DFT results

bare Cu(100), C atom (bonded to 2 H and 2 C; one of 2 alike) of intact adsorbed Ru(EtCp)2, coverage 0.99 per nm² by r2SCAN+rVV10 (remark: partly dissociated, with a bond stretched by over 18%) -> bond length C-H 1.10 Å, shortest bond length C-C 1.50 Å, longest bond length C-C 1.53 Å, height above the adsorbate-free surface's top heavy atom 2.8 Å
bare Mo(110), C atom (bonded to 3 H and C; C-C 1.51 Å; one of 3 alike) of intact adsorbed Hf(OEt)4, coverage 0.65 per nm² by r2SCAN+rVV10 -> bond length C-H 1.09 Å, height above the adsorbate-free surface's top heavy atom 4.5 Å
hydroxylated α-cristobalite SiO₂(101) (single silanols, 4.9 OH/nm²), C atom (in C4H12NO3Si; bonded to 3 H and N; one of 2 alike) of the adsorbed product of the step O-SiMe2(NMe2)* + O3 → O-SiMe(NMe2)(OOOMe)* (earlier: SiMe2(NMe2)2 binds at O-H and loses NMe2 as HNMe2), adsorption density 0.61 nm⁻² by r2SCAN+rVV10 (remark: the product may have lower forms) -> bond length C-H 1.09 Å, bond length C-N 1.47 Å, height above the adsorbate-free surface's top heavy atom 1.7 Å
pristine hexagonal La₂O₃(0001), C atom (bonded to 2 H, C and S) of intact adsorbed EtSH, adsorption density 0.83 nm⁻² by r2SCAN+rVV10 (remark: at best metastable, as a reacted form is lower) -> bond length C-H 1.09 Å, bond length C-C 1.52 Å, bond length C-S 1.83 Å, height above the adsorbate-free surface's top heavy atom 2.7 Å
hydroxylated (1̄11) surface of monoclinic HfO₂ (2.3 terminal OH/nm², 2.3 bridging OH/nm², 2.3 H₂O/nm²), C atom (in C9H17N2Zr; bonded to H, 2 C and Zr; one of 5 alike) of the adsorbed product of the step O-H* + ZrCp(NMe2)3 → O-Zr(C5H5)(NMe2)2* + HNMe2, adsorption density 0.76 nm⁻² by r2SCAN+rVV10 (remark: the product may have lower forms) -> bond length C-H 1.08 Å, shortest bond length C-C 1.41 Å, longest bond length C-C 1.42 Å, bond length C-Zr 2.54 Å, height above the adsorbate-free surface's top heavy atom 2.3 Å
bare anatase TiO2(101), C atom (bonded to H and 2 C; one of 3 alike) of intact adsorbed pyridine, coverage 0.86 per nm² by r2SCAN+rVV10 -> bond length C-H 1.08 Å, shortest bond length C-C 1.38 Å, longest bond length C-C 1.39 Å, height above the adsorbate-free surface's top heavy atom 3.5 Å
β-Si₃N₄(0001) surface with 6.0 OH and 6.0 NH groups per nm², C atom (bonded to 3 H and C; 2.7 Å above the adsorbate-free surface's top heavy atom) of intact adsorbed GaEt3, adsorption density 0.67 nm⁻² by r2SCAN+rVV10 (remark: the surface is metastable, as it has a lower form) -> bond length C-H 1.09 Å, bond length C-C 1.53 Å
uncovered (110) face of tantalum, C atom (in C2H4; bonded to H and C, and to 3 Ta of the surface) of reacted GaEt3 (split into C2H5Ga (on Ta), C2H5 (on Ta), C2H4 (on Ta) and H (on Ta)), adsorption density 0.81 nm⁻² by r2SCAN+rVV10 (remark: other products may be lower) -> bond length C-H 1.16 Å, bond length C-C 1.51 Å, shortest bond length C-Ta (to the surface) 2.19 Å, longest bond length C-Ta (to the surface) 2.34 Å, height above the adsorbate-free surface's top heavy atom 1.5 Å
bare InAs(110) surface, C atom (in C6H14N; bonded to H, N and 2 C; one of 2 alike) of the adsorbed product of the step SiH3(NiPr2) → SiH3* + NiPr2*, adsorption density 0.64 nm⁻² by r2SCAN+rVV10 (remark: the product may have lower forms) -> bond length C-H 1.10 Å, bond length C-N 1.46 Å, bond length C-C 1.53 Å, height above the adsorbate-free surface's top heavy atom 3.0 Å
NH-terminated TiN(111) (1 ML of NH on the sites of the next N layer), C atom (in C6H18N3Ti; bonded to 3 H and C; one of 2 alike) of the adsorbed product of the step N-Ti(NEtMe)3* + NH3 → N-Ti(NH2)(NEtMe)2* + HNEtMe (earlier: Ti(NEtMe)4 binds at N-H and loses NEtMe as HNEtMe), adsorption density 1.08 nm⁻² by r2SCAN+rVV10 (remark: an idealized termination; the product may have lower forms) -> bond length C-H 1.09 Å, bond length C-C 1.53 Å, height above the adsorbate-free surface's top heavy atom 4.7 Å
uncovered (110) face of tungsten, C atom (bonded to H, O and 2 C) of intact adsorbed AlMe2(OiPr), adsorption density 0.88 nm⁻² by r2SCAN+rVV10 (remark: at best metastable, as a reacted form is lower) -> bond length C-H 1.11 Å, bond length C-O 1.45 Å, bond length C-C 1.51 Å, height above the adsorbate-free surface's top heavy atom 3.1 Å
a-Al₂O₃ with OH coverage of 7.2 nm⁻², C atom (bonded to 2 H and 2 C; one of 4 alike) of intact adsorbed HexSH, adsorption density 0.45 nm⁻² by r2SCAN+rVV10 (remark: one small patch, and a learned potential made the glass; the surface is metastable, as it has a lower form) -> bond length C-H 1.10 Å, bond length C-C 1.53 Å, height above the adsorbate-free surface's top heavy atom 1.2 Å
bare GaAs(110), C atom (bonded to H and 2 O) of intact adsorbed HCOOH, coverage 0.74 per nm² by r2SCAN+rVV10 -> bond length C-H 1.09 Å, shortest bond length C-O 1.22 Å, longest bond length C-O 1.30 Å, height above the adsorbate-free surface's top heavy atom 2.0 Å
silicon (100) surface in the 2×1 reconstruction with one bromine atom bonded to each dimer atom, C atom (in CH3AlCl; bonded to 3 H and Al) of reacted AlMe2Cl (split into CH3AlBrCl (with Br from the slab, with no bond to the surface) and CH3 (on Si)), adsorption density 0.85 nm⁻² by r2SCAN+rVV10 (remark: other products may be lower) -> bond length C-H 1.09 Å, bond length C-Al 1.93 Å, height above the adsorbate-free surface's top heavy atom 2.7 Å
uncovered (0001) face of ruthenium, C atom (bonded to H and 2 C) of intact adsorbed Pt(MeCp)Me3, adsorption density 0.99 nm⁻² by r2SCAN+rVV10 (remark: partly dissociated, with a bond stretched by over 18%; at best metastable, as a reacted form is lower) -> bond length C-H 1.08 Å, shortest bond length C-C 1.36 Å, longest bond length C-C 1.47 Å, height above the adsorbate-free surface's top heavy atom 3.5 Å
Si₀.₅Ge₀.₅(100) with Si–OH and Ge–H on every dimer, alternating sides along the dimer row, C atom (in C5H2F6O2; bonded to H and 2 C) of reacted hexafluoroacetylacetone (enol) (inserted into a surface Ge-Si bond), adsorption density 0.82 nm⁻² by r2SCAN+rVV10 (remark: one random arrangement of the alloy; other products may be lower) -> bond length C-H 1.08 Å, shortest bond length C-C 1.34 Å, longest bond length C-C 1.50 Å, height above the adsorbate-free surface's top heavy atom 0.9 Å
clean Ge(100)-p(2×2) with buckled dimers, C atom (bonded to 3 H and C; one of 2 alike) of intact adsorbed AlMe2(OiPr), adsorption density 0.78 nm⁻² by r2SCAN+rVV10 -> bond length C-H 1.09 Å, bond length C-C 1.51 Å, height above the adsorbate-free surface's top heavy atom 2.0 Å
uncovered (0001) face of cobalt, C atom (bonded to 3 H and Pt; one of 3 alike) of intact adsorbed Pt(MeCp)Me3, adsorption density 1.19 nm⁻² by r2SCAN+rVV10 (remark: at best metastable, as a reacted form is lower) -> bond length C-H 1.09 Å, bond length C-Pt 2.05 Å, height above the adsorbate-free surface's top heavy atom 5.8 Å
clean diamond(100)-(2×1) surface with symmetric dimers, C atom (in C2H5O; bonded to 3 H and C) of reacted EtOH (split into C2H5O (on C) and H (on C)), adsorption density 0.99 nm⁻² by r2SCAN+rVV10 (remark: other products may be lower) -> bond length C-H 1.09 Å, bond length C-C 1.51 Å, height above the adsorbate-free surface's top heavy atom 3.5 Å
bare AlN(101̄0) surface, C atom (in C2H8NSi; bonded to 3 H and N; one of 2 alike) of reacted SiH3(NMe2) (split into C2H8NSi (on Al and N) and H (on Al)), adsorption density 1.08 nm⁻² by r2SCAN+rVV10 (remark: other products may be lower) -> bond length C-H 1.09 Å, bond length C-N 1.49 Å, height above the adsorbate-free surface's top heavy atom 2.5 Å
bare β-Ga₂O₃ (010) surface, C atom (in C2H5; bonded to 2 H and C, and to Ga of the surface) of reacted ZnEt2 (split into C2H5Zn (on Ga and O) and C2H5 (on Ga)), adsorption density 0.73 nm⁻² by r2SCAN+rVV10 (remark: the surface is metastable, as it has a lower form; other products may be lower) -> bond length C-H 1.09 Å, bond length C-C 1.54 Å, bond length C-Ga (to the surface) 1.96 Å, height above the adsorbate-free surface's top heavy atom 1.7 Å
uncovered (111) face of gold, C atom (in CH3; bonded to 3 H, and to Au of the surface) of the adsorbed product of the step AlMe3 → AlMe2* + Me*, adsorption density 0.86 nm⁻² by r2SCAN+rVV10 (remark: the real surface's full reconstruction is left out; the product may have lower forms) -> bond length C-H 1.09 Å, bond length C-Au (to the surface) 2.11 Å, height above the adsorbate-free surface's top heavy atom 2.3 Å